DFT results

Formula & Symmetry & System & experiment & Theory & Remark & Ionization potential [eV] \\
\hline
barium calcium tin oxide (BaCaSn₂O₆) & Pmn2₁ & (010)-oriented surface, terminated by 2 O, with BaSn₂O beneath, from the bulk band edges & - & DFT-r2SCAN & - & 6.17 \\
Cs2LiLuCl6 & Fm-3m & (111) surface, ending in half a plane of Li over CsCl3, from the bulk band edges & - & DFT-HSE06 & - & 7.41 \\
cesium rubidium bismuth fluoride (Cs₂RbBiF₆) & Fm3̄m & (110)-oriented surface, terminated by 2 F, with Cs₂RbBiF₂ beneath, from the bulk band edges & - & DFT-r2SCAN & - & 5.67 \\
(101̄2)-oriented Ba₃TeS₂ surface & P3̄m1 & Ba₃TeS₂-terminated, with Ba₃TeS₂ beneath, from the bulk band edges & - & DFT-HSE06 & - & 4.40 \\
LaScF6 & Fm-3m & (110) surface, ending in 2 F over LaScF2, from the bulk band edges & - & DFT-HSE06 & - & 12.37 \\
barium calcium tungsten oxide (Ba₂CaWO₆) & I4/m & (001)-oriented surface, terminated by half a layer of Ba, with O beneath, from the bulk band edges & - & DFT-HSE06 & - & 4.89 \\
scandium gallium nitride (ScGa₃N₄) & Cm & (111̄)-oriented surface, ScGaN₂-terminated, with Ga₂N₂ beneath, from the bulk band edges & - & DFT-HSE06 & - & 4.67 \\
(101̄2)-oriented GeAsTe₃ surface & P3̄1m & Te-terminated, with Te, GeAs, Te and Te beneath, from the bulk band edges & - & r2SCAN+rVV10 & - & 4.79 \\
barium zirconium sulfide (Ba₆ZrS₈) & Fm3̄m & (100)-oriented surface, S-terminated, with Ba₄S₂ beneath, from the bulk band edges & - & r2SCAN+rVV10 & - & 4.53 \\
(101̄4)-oriented Y₂CS surface & R3̄m & Y-terminated, with CS beneath, from the bulk band edges & - & DFT-HSE06 & - & 3.86 \\
(001)-oriented GaCs₂H₃P₄O₁₄ surface & P2₁/c & O-terminated, with H beneath, from the bulk band edges & - & DFT-r2SCAN & - & 6.07 \\
strontium chromium nitride (Sr₂CrN₃) & P1̄ & (110)-oriented surface, Sr-terminated, with 2 N beneath, from the bulk band edges & - & DFT-HSE06 & The ionisation energy lies outside the usual range, so it may be wrong & 1.84 \\
Sr2Fe2OSe2F2 & I4/mmm & (103) surface, ending in half a plane of FeO over Se, from the bulk band edges & - & DFT-HSE06 & - & 5.31 \\
(001)-oriented CrCaP₂O₇ surface & P1̄ & O-terminated, with O beneath, from the bulk band edges & - & DFT-HSE06 & - & 6.53 \\
hafnium zirconium oxide (Hf₇ZrO₁₆) & P1̄ & (001)-oriented surface, terminated by 2 O, with HfZr beneath, from the bulk band edges & - & DFT-r2SCAN & - & 6.87 \\
(213̄0)-oriented BaBAsO₅ surface & P3₁21 & terminated by O (out of BaAsO), with O, BaAs (out of Ba₂BAs₂O), O, O (out of BO₂), O (out of BaAsO), O, BaBAs (out of Ba₂BAs₂O), BO (out of BO₂), 2 O, O, O, O, O, BO (out of BO₂) and BaAsO beneath, from the bulk band edges & - & DFT-HSE06 & - & 8.04 \\
Ca2CoTeO6 & P21/c & (010) surface, ending in O over O, from the bulk band edges & - & r2SCAN+U & - & 6.73 \\
chiolite (Al₃Na₅F₁₄) & - & (101)-oriented surface, F-terminated, with F and F beneath, from the bulk band edges & - & DFT-r2SCAN & - & 9.40 \\
(001)-oriented SrGa₂P₄O₁₄ surface & P1̄ & terminated by half a layer of SrGa, with O beneath, from the bulk band edges & - & DFT-HSE06 & - & 6.87 \\
lithium zinc nitride (LiZnN) & F4̄3m & (110)-oriented surface, LiZnN-terminated, with LiZnN beneath, from the bulk band edges & - & DFT-r2SCAN & - & 3.83 \\
lithium rhenium oxide (LiReO₄) & P1̄ & (010)-oriented surface, terminated by half a layer of O, with LiO (out of Li₂ReO₂), Re, O and O beneath, from the bulk band edges & - & DFT-r2SCAN & - & 8.48 \\
barium iridium oxide (Ba₄IrO₆) & R3̄c & (101̄1)-oriented surface, Ba-terminated, with 2 O beneath, from the bulk band edges & - & DFT-r2SCAN & - & 2.86 \\
rubidium calcium bromide (Rb₄CaBr₆) & R3̄c & (101̄1)-oriented surface, Rb-terminated, with Br beneath, from the bulk band edges & - & DFT-HSE06 & - & 6.77 \\
BaMn(CO3)2 & R-3 & (10-14) surface, ending in O over O and O, from the bulk band edges & - & r2SCAN+U & - & 5.26 \\
Cu2CdSnSeS3 & Cm & (20-1) surface, ending in CdSnS2 over Cu2SeS, from the bulk band edges & - & DFT-HSE06 & - & 5.54 \\
CrBr2 & C2/m & (001) surface, ending in Br over Cr, from the bulk band edges & - & r2SCAN+U+rVV10 & - & 5.87 \\
Rb2HfF6 & P-3m1 & (10-10) surface, ending in Rb over F, from the bulk band edges & - & DFT-HSE06 & - & 9.01 \\
Sr5Ta4O15 & P-3c1 & (0001) surface, ending in Sr over 3 O, from the bulk band edges & - & DFT-HSE06 & - & 6.25 \\
barium strontium zinc oxide (BaSr₂ZnO₄) & Cmcm & (001)-oriented surface, terminated by half a layer of BaZnO, with O beneath, from the bulk band edges & - & DFT-HSE06 & - & 4.96 \\
(110)-oriented ZnGeAsP surface & Cc & terminated by half a layer of As, with Zn beneath, from the bulk band edges & - & DFT-r2SCAN & - & 4.78 \\
(100)-oriented GaLaOSe₂ surface & Pca2₁ & terminated by half a layer of La₂Se₂, with Se beneath, from the bulk band edges & - & DFT-HSE06 & - & 5.23 \\
alpha-cristobalite SiO2 & P41212 & (001) surface, ending in O over Si, from the bulk band edges & SiO2 (amorphous): ionisation energy = 9.4 eV & DFT-HSE06 & - & 10.80 \\